## In4Ga3BSb8 [P3m1]
r2SCAN meta-GGA results
volume: 30 Å³/atom

## Rb2Sb2SSe3 [P1], As substituting for Se (site 1 of 3), 1 in 12
HSE06 hybrid DFT results
unit-cell parameter a: 6.856 Å
lattice constant b: 7.042 Å
c lattice constant: 7.163 Å
average bond length at the dopant site (2 nearest neighbors): 2.634 Å
lattice volume change on a per-atom basis: 0.651 %

## InGaSe3 [C2/m], neutral vacant Se site (Vac_Se) (4-fold site), 30-atom cell, from the pure elements
DFT-LDA results
remark: doubtful: it includes the strain energy of another functional's geometry
E_f: 1.9 eV

## Mn3Al9Ga [Cc], far pair
PBEsol+DMFT results
maximum long-time d-shell magnetic moment in the paramagnetic phase: 1.131 μ_B
largest instantaneous d-shell moment m_inst: 2.201 μ_B

## CsLiTeBr4Cl2 [C2]
DFT (PBEsol) results
bulk elastic modulus: 12 GPa

## Hf2Mn3Ga [R-3m], neutral Hf on the Mn site (Hf_Mn), 24-atom cell, from the pure elements
DFT-LDA results
remark: doubtful: it includes the strain energy of another functional's geometry
E_f: 0.7 eV

## Nb4AsP3 [Pmm2], neutral vacant As site (Vac_As) (site 1 of 2), 32-atom cell
r2SCAN meta-GGA results
theoretical E_gap (HOMO-LUMO): 0.000 eV

## ZnPb3S3Se [Amm2]
HSE06 hybrid DFT results
theoretical bandgap energy: 0.6 eV

## Zr2V3Al [R-3m], Sn on the Al site (Sn_Al), 1 in 4
r2SCAN meta-GGA results
unit-cell parameter a: 5.109 Å
c lattice constant: 13.63 Å
average bond length at the dopant site (12 nearest neighbors): 2.910 Å
lattice volume change on a per-atom basis: 1.382 %

## CaSc4Zn5 [P4/mmm]
r²SCAN+D3(BJ) results
density of states within about 0.2 eV of the Fermi energy: 0.690 states/eV per atom

## Hf3Mn2Pd [P4/mmm]
r²SCAN-L results
remark: doubtful: it includes the strain energy of another functional's geometry
formation enthalpy: -0.4 eV per atom

## Pd5ZnP [P4/mmm], neutral Pd self-interstitial (Pd_i), 28-atom cell
r²SCAN+rVV10 results
density of states within about 0.4 eV of the Fermi energy: 0.372 states/eV per atom